First-principles data

1. Ru(0001)/a-SiO2/Ru(0001) stack with 1.1 extra O atoms per nm², Ru atom (bonded to 1 O at 1.93 Å and 9 Ru at 2.55 to 2.75 Å; bonded to the added O; 4.1 Å into the electrode from the electrode's other outer plane) at interstitial O (3.5 Å into the electrode from the electrode's outer plane) in a stack: PBEsol ΔSCF on r2SCAN geometries (remark: atoms' shifts narrowly missed their lab check; one small model of the interface) difference of the Ru 3d binding energy from that of gaseous RuO4 (the solid's counted from the Fermi level, and the gas's from the vacuum level) -14.38 eV, core-level Ru 3d binding-energy shift (relative to the mean line inside the electrode without the defect) 0.21 eV, initial-state part of the Ru 3d shift (relative to the mean line inside the electrode without the defect) 0.22 eV, final-state (screening) part of the Ru 3d shift (relative to the mean line inside the electrode without the defect) -0.01 eV